Simulation summary

SnCs2ClI5 (space group I4mm, no. 107), at p = 2 GPa by r2SCAN+D3(BJ) → calculated band gap 0.2 eV